Computed values

Ca3Ga2Ge2 (No. 71), V_Ge^{0}, 35-atom supercell, referenced to the pure elements
functional: GGA-PBEsol
formation energy: 2.3 eV

Pt3Ni3Ge4 (No. 38), V_Ge^{0} (next to 4 Ni and 4 Pt), 30-atom supercell, referenced to the pure elements
functional: AM05
remark: doubtful: it includes the strain energy of another functional's geometry
formation energy: 2.2 eV

Na5H4F (No. 166), Li_i^{0}, 40-atom supercell, referenced to the pure elements
functional: HSE
remark: doubtful: it includes the strain energy of another functional's geometry
formation energy: 2.5 eV

SrPdP (P-6m2), neutral Pd interstitial, 24-atom cell, from the pure elements
functional: r²SCAN
formation energy: 0.8 eV

Sc5CN4 (No. 87), V_N^{0}, 30-atom supercell, referenced to the pure elements
functional: HSE
remark: doubtful: it includes the strain energy of another functional's geometry
formation energy: 0.8 eV

WMoSe2Te2 (Pmm2), neutral Te vacancy (next to 3 Mo), 24-atom cell, from the pure elements
functional: LDA
remark: doubtful: it includes the strain energy of another functional's geometry
formation energy: 3.1 eV

YZr2Pd9 (P4/mmm), neutral Zr-on-Pd antisite (site 1 of 4), 24-atom cell, from the pure elements
functional: HSE
remark: doubtful: it includes the strain energy of another functional's geometry
formation energy: 4.0 eV

MgIn2 (No. 139), V_Mg^{0}, 27-atom supercell, Mg-rich conditions
functional: PET-OMat-S (machine-learned potential)
formation energy: 0.4 eV

Li2UN2 (No. 164), Li_U^{0}, 30-atom supercell, referenced to the pure elements
functional: PET-OMat-S (machine-learned potential)
formation energy: -0.4 eV

Fe6BGe2 (No. 189), Fe_Ge^{0}, 27-atom supercell, referenced to the pure elements
functional: GGA-PBEsol
formation energy: 1.4 eV

Ta5Ru6Pt (No. 12), V_Ta^{0} (site 2 of 3), 24-atom supercell, referenced to the pure elements
functional: MS0
remark: doubtful: it includes the strain energy of another functional's geometry
formation energy: 3.4 eV

Mg14YSn (No. 187), V_Mg^{0} (next to 10 Mg and 2 Y), 32-atom supercell, referenced to the pure elements
functional: PET-OMAD-S (machine-learned potential)
formation energy: 1.1 eV